compound & space group & case & method & remark & result \\
\hline
m-HfO2(001), aminated, with bridging NH2 and bridging OH densities of 3.8 and 3.8 per nm² respectively & - & band of the rock of NH2 bonded to two Hf (3 modes per cell) at the reacting site before the step N-H* + HfCl4 → N-HfCl3* + HCl, 1.1 nm² cell & PBEsol & such values missed their lab check in r2SCAN+rVV10 & harmonic wavenumber (intensity-weighted mean) 559 cm-1 \\
clean (110) surface of molybdenum & - & band of the Al-O stretch of O bonded to Al, C and two Mo (mixed with the skeletal bend at O bonded to Al, C and two Mo; skeletal bend at Mo bonded to Al, 10 Mo and O; the higher in wavenumber of 2 such; one mode per cell) at the reacting site after the step AlMe2(OiPr) → AlMe(OiPr)* + Me*, 1.1 nm² cell & r2SCAN+rVV10 & such values missed their lab check in r2SCAN+rVV10; the product may have lower forms & harmonic wavenumber 483 cm-1; harmonic wavenumber with D in place of H 443 cm-1 \\
hydroxylated (101) face of α-cristobalite SiO2 with 4.9 OH nm⁻² present as single silanols & - & gain peak (mostly the O-H stretch of hydrogen-bonded OH bonded to Si) in the infrared difference spectrum (after less before, reacting groups only, field normal to the surface, 20 cm-1 line width) of the step O-SiMe3* + WF6 → O-WF5* + SiMe3F (earlier: SiMe3(NMe2) binds at O-H and loses NMe2 as HNMe2), 1.6 nm² cell & r2SCAN+rVV10 & such values missed their lab check in r2SCAN+rVV10; the product may have lower forms & harmonic wavenumber 3787 cm-1 \\
monoclinic ZrO2 & P21/c & Ta on Zr's site next to interstitial H, charge -1, C1 symmetry, local vibrational mode: the 2nd highest of 3 & HSE06 at r2SCAN's lattice & - & harmonic wavenumber 1273 cm-1 \\
2×1-reconstructed (100) face of silicon with one hydrogen atom chemisorbed on every dimer atom & - & band of the scissor of BH2 bonded to B (one mode per cell) at the reacting site after the step Si-H* + B2H6 → Si-B2H5* + H2, 1.2 nm² cell & r2SCAN+rVV10 & the product may have lower forms & harmonic wavenumber 1168 cm-1 \\
β-Si3N4(0001) with 6.0 NH2/nm² and 6.0 NH/nm² & - & band of the rock of NH2 bonded to Si (mixed with the motion of the slab's own bonds; 7 modes per cell) at the reacting site before the step N-H* + MoCl5 → N-MoCl4* + HCl, 1.5 nm² cell & r2SCAN+rVV10 & such values missed their lab check in r2SCAN+rVV10 & harmonic wavenumber (intensity-weighted mean) 877 cm-1; harmonic wavenumber with D in place of H 702 cm-1 \\
hydroxylated α-Al2O3(0001) surface with 15.3 bridging OH groups per nm² & - & band of the antisymmetric deformation of SiH3 bonded to O (mixed with the O-Si stretch of SiH3 bonded to O; 2 modes per cell) at the reacting site after the step O-H* + SiH3(NSi2H6) → O-SiH3* + disilazane, 1.4 nm² cell & rev-vdW-DF2 & such values missed their lab check in r2SCAN+rVV10; the product may have lower forms & harmonic wavenumber (intensity-weighted mean) 922 cm-1 \\
amorphous InGaZnO4 with 6.9 OH per nm² & - & band of the antisymmetric C-H stretch of CH2 bonded to C and N (2 modes per cell) at the reacting site before the step O-SiH2(NEt2)* + H2O → O-SiH2(OH)* + HNEt2 (earlier: SiH2(NEt2)2 binds at O-H and loses NEt2 as HNEt2), 1.2 nm² cell & r2SCAN+rVV10 & such values missed their lab check in r2SCAN+rVV10; one small patch, and a learned potential made the glass & harmonic wavenumber (intensity-weighted mean) 3040 cm-1; anharmonic wavenumber (Morse estimate) 2910 cm-1; harmonic wavenumber with D in place of H 2253 cm-1 \\
bare Ru(0001) & - & gain peak (mostly the antisymmetric deformation of CH3 bonded to N; the 2nd highest in wavenumber of 3 such) in the infrared difference spectrum (after less before, reacting groups only, field normal to the surface, 20 cm-1 line width) of the step Hf(NMe2)4 → Hf(NMe2)3* + NMe2*, 1.0 nm² cell & r2SCAN+rVV10 & such values missed their lab check in r2SCAN+rVV10; the product may have lower forms & harmonic wavenumber 1447 cm-1 \\
clean (111) surface of iridium & - & band of the antisymmetric deformation of CH3 bonded to C (mixed with the bend of CH bonded to two C and Pt; one mode per cell) at the reacting site after the step Pt(MeCp)Me3 → Pt(MeCp)Me2* + Me*, 1.0 nm² cell & rev-vdW-DF2 & such values missed their lab check in r2SCAN+rVV10; other bonds also changed, which the equation doesn't show; the product may have lower forms & harmonic wavenumber 1388 cm-1 \\
Ge(100)-2×1 saturated with one SH and one H per dimer (SH groups aligned on one side of the row) & - & band of the rock of CH3 bonded to N (mixed with the antisymmetric deformation of CH3 bonded to N; the highest in wavenumber of 3 such; 3 modes per cell) at the reacting site after the step S-H* + Hf(NMe2)4 → S-Hf(NMe2)3* + HNMe2, 1.3 nm² cell & PBEsol & the product may have lower forms & harmonic wavenumber (intensity-weighted mean) 1241 cm-1 \\
bare AlN(10-10) & - & band of the antisymmetric N-C stretch of CH3 bonded to N (mixed with the rock of CH3 bonded to N; the 2nd highest in wavenumber of 3 such; one mode per cell) at the reacting site after the step Hf(NMe2)4 → Hf(NMe2)3* + NMe2*, 0.9 nm² cell & rev-vdW-DF2 & the product may have lower forms & harmonic wavenumber 1110 cm-1 \\
quartz-type germanium dioxide & - & nearest-neighbor Hf_Ge–Si_Ge pair, charge 0, C1 symmetry, local vibrational mode: the 2nd highest of 9, mainly a stretch of O-Si & PBEsol at r2SCAN's lattice & its lab check passed, but had no case like this; may lie within the host's longitudinal optical band & harmonic wavenumber 998 cm-1 \\
alpha-gallium nitride & - & nearest-neighbor Cd_Ga–S_N pair, charge 0, Cs symmetry, local vibrational mode: the 3rd highest of 3, mainly a stretch of Cd-S, in a phonon gap & HSE06 at r2SCAN's lattice & its lab check passed, but had no case like this & harmonic wavenumber 374 cm-1 \\